low-density amorphous InGaZnO4 (5.53 g/cm³), 12 O atoms (those within 4 Å of the defect) at interstitial H (charge -1; as H on metal; nearest metals Zn at 1.7 Å, In at 1.9 Å, Zn at 2.9 Å, In at 2.9 Å and In at 3.4 Å)
functional: r²SCAN
remark: not checked against measurements; a learned potential made the glass; usually not the lowest form at this charge; without the cell's charged background, about 0.2 eV higher per unit of positive charge
mean initial-state O 1s binding-energy shift (relative to the same atoms without the defect): -0.16 eV

amorphous In-Ga-Zn oxide (In:Ga:Zn = 1:3:2), 14 O atoms (those within 4 Å of the defect) at an O vacancy holding two H (charge 0; as two H on metals; the missing O was bonded to 2 Ga and 1 Zn; nearest metals Ga at 1.7 Å, Zn at 2.0 Å, Ga at 2.0 Å, Ga at 3.1 Å and In at 3.4 Å)
functional: r²SCAN
remark: not checked against measurements; a learned potential made the glass
mean initial-state O 1s binding-energy shift (relative to the same atoms without the defect): 0.03 eV

amorphous Al2O3 film on amorphous In3GaZn2O8, model's 2 O atoms bonded to three Al and one In in the amorphous Al2O3 in a stack
functional: PBEsol on HSE06 geometries
remark: atoms' shifts narrowly missed their lab check; one small model of the interface; includes this model's interface dipole
mean initial-state O 1s binding-energy shift (relative to the mean line inside the amorphous In3GaZn2O8): 0.01 eV
lowest initial-state O 1s binding-energy shift (relative to the mean line inside the amorphous In3GaZn2O8): -0.30 eV
highest initial-state O 1s binding-energy shift (relative to the mean line inside the amorphous In3GaZn2O8): 0.32 eV

amorphous In-Ga-Zn oxide (In:Ga:Zn = 5:1:3), 18 non-hydroxyl O atoms (those within 4 Å of the defect) at an O vacancy holding two H (charge +2; as one H on metal and a hydroxyl; the missing O was bonded to 2 In and 1 Zn; nearest metals In at 2.0 Å, In at 2.1 Å, Zn at 2.3 Å, In at 3.2 Å and Zn at 3.3 Å)
functional: r²SCAN
remark: not checked against measurements; a learned potential made the glass; without the cell's charged background, about 0.2 eV higher per unit of positive charge
mean initial-state O 1s binding-energy shift (relative to the same atoms without the defect): 0.08 eV